First-principles data

RPBE//rev-vdW-DF2 predicts that the reaction N2H4* → NH2NH* + H* on Mo(110) precovered with 7.1 F per nm² (1.12 nm² cell) (remark: not checked against measurements; the layer rearranges into a higher form than its reference, and a lower one may exist) has a reaction energy for separately adsorbed reactants and products of -0.50 eV.
r²SCAN gives interstitial Cu in a-SiCN:H with 39 at.% H (charge state +1, ground-state site in each structural model, averaged over models) (remark: this method missed its lab check; the glass is a bond-switching model) a nearest-neighbor distance of Cu of 1.67 Å.
RPBE ΔSCF on r2SCAN+rVV10 geometries gives a surface Ti atom (bonded to 5 N, and to N of the adsorbate; 0.1 Å below the adsorbate-free surface's top heavy atom) beside intact adsorbed trisilylamine on bare TiN(100) surface (adsorbate coverage of 0.86 per nm²) (remark: its lab check passed, but had no case like this; its calibration, in a metal, may not carry over; at best metastable, as a reacted form is lower) a Ti 2p3/2 core-electron binding energy (CEBE) from E_F on a scale anchored to one measured line of 454.66 eV.
transition-state theory on HSE06-D3(BJ)//r2SCAN+rVV10 gives the reaction O-H* + Ru(dmbd)(CO)3 → O-Ru(CO)3(dmbd·H)* (Ru(dmbd)(CO)3 = tricarbonyl(2,3-dimethylbutadiene)ruthenium) on amorphous HfO2 with 6.7 OH/nm² (at a gas pressure of 10 Pa, in a 1.19 nm² simulation cell) (remark: r2SCAN+rVV10 missed its lab check on sticking probabilities; a lower path may exist; one patch of a glass that a learned potential made; the product can fall back, so it assumes a further step that takes 1 s; with estimated vibrations) a log10 of the net rate per site in s⁻¹ at 150 °C, ignoring competing reactions of -13.0, a log10 of the net rate per site in s⁻¹ at 250 °C, ignoring competing reactions of -12.9, a log10 of the net rate per site in s⁻¹ at 350 °C, ignoring competing reactions of -13.1 and a log10 of the net rate per site in s⁻¹ at 450 °C, ignoring competing reactions of -13.3.
scalar-relativistic CCSD(T) gives an isolated pair of neutral Mg and K atoms (lowest electronic state found, head-on collision, by centre-of-mass energy) (remark: not checked against measurements) a minimum internuclear distance at a collision energy of 1 eV of 2.628 Å, a minimum internuclear distance at a collision energy of 3 eV of 2.139 Å, a minimum internuclear distance at a collision energy of 10 eV of 1.598 Å, a minimum internuclear distance at a collision energy of 30 eV of 1.254 Å, a minimum internuclear distance at a collision energy of 100 eV of 0.905 Å and a minimum internuclear distance at a collision energy of 300 eV of 0.626 Å.
r²SCAN predicts that a Zn atom (bonded to 4 O; 2.50 Å from the defect) at an O vacancy holding two H (charge +2; as one H on metal and a hydroxyl; the missing O was bonded to 2 Ga and 1 Zn; nearest metals Ga at 1.7 Å, Ga at 1.9 Å, In at 4.0 Å, Ga at 4.0 Å and Zn at 4.2 Å) in low-density a-InGaZnO4 (ρ = 5.24 g/cm³) (remark: not checked against measurements; a learned potential made the glass; without the cell's charged background, about 0.2 eV higher per unit of positive charge; with the core hole its sign may differ) has a Zn 1s XPS binding energy shift (initial-state approximation) referenced to the mean of all Zn sites in the defect-free film of 0.10 eV and an initial-state ΔBE(Zn 1s) vs. the same atom without the defect of 0.10 eV.
LAK on r2SCAN geometries gives a Zn atom (bonded to 4 O at 1.96 to 2.03 Å) (the higher in coupling of 2 such) in amorphous In-Zn oxide (In:Zn = 1:3) (defect-free, quenched sample 4) (remark: such values missed their lab check; a learned potential made the glass) a ⁶⁷Zn quadrupole coupling C_Q (eQV_zz/h) of 21.7 MHz.
scalar-relativistic r2SCAN predicts that a free neutral Ca atom (lowest spin-unrestricted state found) has a net number of unpaired spins of 0.00 and a highest occupied orbital energy of -3.83 eV.
r²SCAN gives a N-on-O substitution complexed with a missing O atom (N_O–v_O) in wurtzite zinc oxide in P63mc, #186 (lowest-energy structure taken separately for each charge) (remark: not checked against measurements) an algebraically smallest eigenvalue of P_ij, the elastic dipole tensor, in the +2 charge state with E_F at the valence-band edge (positive if the crystal expands) of 11.8 eV, an elastic dipole tensor, middle principal component, q = +2, E_F at VBM, positive if the defect expands the lattice of 12.3 eV and an elastic dipole tensor, max. principal value (q = +2, E_F at VBM, > 0 for expansion) of 15.9 eV.
PBEsol on HSE06 geometries predicts that O on C's site next to a vacancy of Si in 4H-SiC in P63mc (4H polytype, charge +1, spin 3/2, on the hexagonal site of C and the quasi-cubic site of Si, about Cs symmetry, nucleus: C with 4 Si at 1.86 to 1.95 Å, 3.12 Å from the atom with the most spin) (remark: a state with opposed spins is lower; not HSE06's ground state) has an isotropic HFCC for ¹³C of 11.3 MHz, a ¹³C anisotropic hyperfine parameter b (A∥ = a + 2b) of -1.05 MHz and a local spin population from Voronoi analysis of 0.059 electrons.
PBE0-D3(BJ)//ωB97X-D3(BJ) gives the gas-phase ion-pair formation e⁻ + MgH(NMe2) → MgH⁺ + NMe2⁻ + e⁻ (remark: not checked against measurements) a thermochemical threshold at 0 K of 9.37 eV.
rev-vdW-DF2//r2SCAN+rVV10 predicts that the etch step (*N)2(*NH)SiF + HF(g) + HF(g) → (*N)(*NH)SiF2 + *NH + HF(g) (HF breaking the Si-N back bond (to *N), with a second HF as the proton's relay) on (0001) surface of β-Si3N4 terminated by OH (6.0 nm⁻²) and NH (6.0 nm⁻²) (computational cell spanning 1.50 nm² in the surface plane) (remark: not checked against measurements; the surface is metastable, as it has a lower form) has a pre-reaction coadsorption energy of the two molecules (negative values indicate binding) of -0.86 eV, a relative energy of the separated products (separated reactants = 0) of 0.09 eV, a ΔE_r for the most favorable site identified (isolated reactants → isolated products) of -0.14 eV and a reaction energy before product desorption (relative to isolated reactants) of -0.15 eV.
r2SCAN+rVV10 predicts that the band of the scissor of CH2 bonded to C and N (mixed with the antisymmetric deformation of CH3 bonded to C; antisymmetric deformation of CH3 bonded to N; 2 modes per cell) at the reacting site after the step Hf(NEtMe)4 → Hf(NEtMe)3* + NEtMe* on bare buckled-dimer Si(100)-p(2×2) surface (cell covering 1.2 square nanometres) (remark: the product may have lower forms) has an intensity-weighted band centre (harmonic) of 1454 1/cm and a harmonic frequency ω of the deuterated analog (D for H) of 1051 1/cm.
scalar-relativistic r2SCAN predicts that a free pair of neutral copper and technetium atoms (best candidate found for the electronic ground state) has a gap from the lowest to the next electron configuration found with the atoms 0.3 Å apart of 0.39 eV, a gap from the lowest to the next electron configuration found with the atoms 0.35 Å apart of 0.13 eV, a gap from the lowest to the next electron configuration found with the atoms 0.4 Å apart of 0.09 eV, a gap from the lowest to the next electron configuration found with the atoms 0.45 Å apart of 0.35 eV, a gap from the lowest to the next electron configuration found with the atoms 0.5 Å apart of 0.08 eV and a gap from the lowest to the next electron configuration found with the atoms 1.2 Å apart of 0.58 eV.
rev-vdW-DF2//r2SCAN+rVV10 predicts that the reaction HfI4 → HfI3* + I* at a full inhibitor layer of butanethiol (bound by BuSH → C4H9S* + ½ H2; 6.1 per nm²), less one molecule per cell, on clean (111) facet of Cu (cell footprint 1.48 nm²) (remark: not checked against measurements; includes a rearrangement of the surface; the inhibitors move aside, over an unknown barrier; the top may be a constrained point on the way into the layer) has a transition-state energy relative to the separated reactants of 0.71 eV and a transition-state destabilization by the inhibitor (positive if raised), inhibited minus uninhibited surface at their respective best sites of 2.68 eV.
PBEsol predicts that polar orthorhombic (Pca21) ZrO2 with Ti on 6.25% of the cation sites (clamped to the polar phase's (111) plane at -1% biaxial strain, in its own lowest orientation, one quasi-random Zr30Ti2O64 cell) (remark: not checked against measurements) has a short lattice constant of the pseudocubic cell of 5.009 Å, an intermediate edge length of the pseudocubic cell of 5.036 Å and a longest pseudocubic lattice parameter of 5.225 Å.
HSE06 gives interstitial hydrogen near the interfaces of a Hf0.5Zr0.5O2/SiO2 bilayer dielectric on Si(001) (1.4 Å into the amorphous Hf0.5Zr0.5O2 from interface 3, the second interface of SiO2 with Hf0.5Zr0.5O2, bonded to 1 O at charge +1, bonded to 2 Hf + 1 Zr at charge -1, Fermi level at the VBM of Si, against H2 molecules) (remark: one site in one model; includes a wider rearrangement of the stack; its depth differs with its charge; not checked against measurements) a formation energy of the defect with charge q = -1 of 0.84 eV.
ωB97M-V//ωB97X-D3(BJ) gives the gas-phase dissociative electron attachment e⁻ + AlF3(NCMe) → AlF3⁻ + MeCN (NCMe: acetonitrile) (remark: not checked against measurements) a thermochemical threshold at 0 K of 0.50 eV.
binary-encounter-Bethe (BEB) theory on Hartree-Fock orbitals with an ωB97M-V threshold predicts that gaseous P(O)H (name: hydridooxophosphorus) (remark: not checked against measurements) has an electron-impact TICS at 100 eV of 4.74 Å², an electron-impact TICS at 200 eV of 3.82 Å², an electron-impact TICS at 500 eV of 2.27 Å² and an electron-impact TICS at 1000 eV of 1.38 Å².
B3LYP-D4/C-PCM predicts that the first transition state in the aqueous cleavage of the Si-Br bond of SiH(SiH3)2-Br (a cluster model of silicon after a halogen's etch) by HF2⁻ (3 further explicit waters, etchant at 1 mol/L, associative path; at this point: Si-F forms and H transfer) has a r(Si–Br_leaving) of 2.381 Å, a magnitude of the unstable-mode frequency of 72 1/cm, a r(Si–F, forming) of 2.359 Å and a bond angle between the attacking and departing groups of 177 °.
transition-state theory on optB88-vdW//r2SCAN+rVV10 gives the reaction Ru(tmm)(CO)3 → Ru(tmm)(CO)2* + CO (Ru(tmm)(CO)3 = tricarbonyl(trimethylenemethane)ruthenium) at a full inhibitor layer of butylphosphonic acid (bound by BuPO3H2 + OH* → PC4H10O3* + H2O; 5.4 per nm²) on amorphous Al2O3 with 7.2 OH/nm² (at a gas pressure of 10 Pa, in a 1.11 nm² simulation cell) (remark: not checked against measurements; a structure isn't fully relaxed; a surface atom is drawn up, over an unknown barrier; from a constrained structure, not a true saddle; one patch of a glass that a learned potential made; the final products' energy is unknown; the reference layer relaxed to a lower form; the slab has a lower form; with estimated vibrations) a log10 of the net rate per site in s⁻¹ at 150 °C, ignoring competing reactions of -180.4, a log10 of the net rate per site in s⁻¹ at 250 °C, ignoring competing reactions of -146.0 and a log10 of the net rate per site in s⁻¹ at 350 °C, ignoring competing reactions of -122.6.
r2SCAN+rVV10 predicts that a shorted FeCAP made of (001)-oriented Pca21 Hf0.5Zr0.5O2 and Mo(110) electrodes (8 cation planes thick, ordered alloy, bcc Mo strained to fit the film, single domain, polarization counted from cubic fluorite) (remark: not checked against measurements) has a minimum in-plane principal strain applied to the electrode to match the film (positive for tension) of 0.7 % and a maximum principal strain of the electrode matched to the film (tensile positive) of 2.6 %.
PBEsol predicts that TiO2:Mg (rutile, 1 Mg_Ti + 1 V_O in 8 f.u.) (Cm symmetry, lowest in energy of the configurations tested, zero-stress cell, axes as in ideal rutile (a ≤ b), single domain at constant strain and 0 K) (remark: the same calculation in r2SCAN+rVV10 missed its lab check; the cell is polar, so this may be a frozen ferroelectric's response; undoped rutile TiO2 comes out much too soft) has a secant permittivity along c between ±1 MV/cm of 119, an induced polarization P_ind at E = 1 MV/cm (along c, stiffer polarity) of 10.31 μC/cm2, an energy-storage density W at E = 1 MV/cm (E ∥ c, stiffer polarity) of 4.79 J/cm³, a P(1 MV/cm) − P(0) along c in the softer sense of 10.64 μC/cm2 and a stored energy density at 1 MV/cm along c (softer field polarity) of 4.97 J/cm³.
rev-vdW-DF2//r2SCAN+rVV10 gives the reaction [CH3O3S]* + Ru(tmm)(CO)3 → [CH3O3S]Ru(tmm)(CO)2* + CO (Ru(tmm)(CO)3 = tricarbonyl(trimethylenemethane)ruthenium) at a full inhibitor layer of methanesulfonic acid (bound by MeSO3H + OH* → CH3SO3* + H2O; 3.4 per nm²) on amorphous SiO2 with 4.1 OH/nm² (cell footprint 1.45 nm²) (remark: not checked against measurements; from a constrained structure, not a true saddle; one patch of a glass that a learned potential made; the slab has a lower form) a transition-state energy relative to the separated reactants of 1.84 eV and a surface reaction barrier starting from the adsorbed state of 2.38 eV.
HSE06 gives interstitial hydrogen in amorphous Ga2O3 (sample #2, 180 atoms) (remark: a learned potential made the glass; the activation energy is too high, to judge by measurements) a long-range migration barrier from the lowest-energy site, charge state +1 of 1.22 eV.
LAK on r2SCAN geometries predicts that an O atom (bonded to 1 Ga and 2 Zn; 2.65 Å from the defect) at an O vacancy holding one H (charge -1; as H on metal; the missing O was bonded to 1 Ga and 2 Zn; nearest metals Zn at 2.0 Å, Zn at 2.0 Å, Ga at 2.1 Å, In at 2.6 Å and Ga at 3.3 Å) in non-crystalline In–Ga–Zn oxide with [In]:[Ga]:[Zn] = 5:1:3 (remark: such values missed their lab check; a learned potential made the glass; metals trap two of the electrons, and in HSE06 such forms are almost never as stable as charge +1) has a C_Q(¹⁷O) of 4.10 MHz.
LC-ωPBE-D3(BJ)/SMD//B3LYP-D4 predicts that Si-Cl bond cleavage in SiH2(SiH3)-Cl (cluster model of halogen-etched Si) by aqueous OH⁻ (3 extra explicit H2O, [etchant] = 1 M, direct route, no adduct) (remark: this method missed its lab check; rough, as its top isn't a saddle) has an overall free-energy barrier ΔG‡ (25 °C, largest climb from the reactants or any earlier minimum) of 30.4 kJ mol⁻¹ and a base-10 logarithm of the per-bond Eyring rate in s⁻¹ at 25 °C and an etchant concentration of 1 mol L⁻¹ of 7.5.
transition-state theory on optB88-vdW//r2SCAN+rVV10 predicts that the reaction O-H* + Ru(EtCp)2 → O-Ru(EtCp)* + EtCpH (Ru(EtCp)2 = bis(ethylcyclopentadienyl)ruthenium) at a full inhibitor layer of aniline (bound by aniline + OH* → C6H6N* + H2O; 2.7 per nm²) on amorphous TiO2 with 4.1 OH/nm² (at a gas pressure of 10 Pa, in a 1.46 nm² simulation cell) (remark: not checked against measurements; one patch of a glass that a learned potential made; with estimated vibrations) has a log10 of the net rate per site in s⁻¹ at 150 °C, ignoring competing reactions of -16.4, a log10 of the net rate per site in s⁻¹ at 250 °C, ignoring competing reactions of -12.2 and a log10 of the net rate per site in s⁻¹ at 350 °C, ignoring competing reactions of -10.5.
LAK with a full core hole on r2SCAN geometries predicts that an O atom (neighbours In at 2.07 Å (which has 5 O), In at 2.07 Å (6 O), In at 2.08 Å (6 O)) in amorphous In-Ga oxide (In:Ga = 1:1) (defect-free, quenched sample 2, 1 eV broadening, energy scale calibrated to ZnO's measured peak) (remark: such values missed their lab check; a learned potential made the glass) has an O K-edge absorption onset at a cross section of 0.25 Mb of 531.30 eV, a centroid energy of the O K-edge absorption spectrum between 528 and 548 eV of 538.27 eV, a location of the 1st of 3 maxima in the O K-edge absorption cross-section of 532.7 eV, an O K-edge photoabsorption peak location (no. 2 of 3) of 539.2 eV and an O K-edge photoabsorption peak location (no. 3 of 3) of 545.6 eV.
PW6B95-D3(BJ)//ωB97X-D3(BJ) gives the product complex of the gas-phase ligand exchange Hf(N(CH3)2)4 + AlH3 → HfH(N(CH3)2)3 + AlH2(N(CH3)2) (2S+1 = 1) (remark: not checked against measurements) a H − H(separated reactants) at 298 K of -175.3 kJ mol⁻¹.
r²SCAN predicts that 1/2[1-10](111) slip in indium arsenide in F-43m, #216 (on the shuffle plane) (remark: not checked against measurements) has a γ_us (normal relaxation only) of 869 mJ/m², a position of the unstable stacking fault as a fraction of the slip vector (normal relaxation only) of 0.5 and a theoretical shear strength from the maximum slope of the γ-surface slip path, with relaxation only perpendicular to the slip plane of 6.76 GPa.
harmonic transition-state theory on RPBE//rev-vdW-DF2 gives the reaction CH3NH2* → CH2NH2* + H* on Al-terminated RuAl(100) (remark: the program warned about an electronic state) a log10 of the forward rate constant in s⁻¹ at 200 °C of -3.3, a log10 of the forward rate constant in s⁻¹ at 300 °C of -0.6 and a log10 of the forward rate constant in s⁻¹ at 400 °C of 1.3.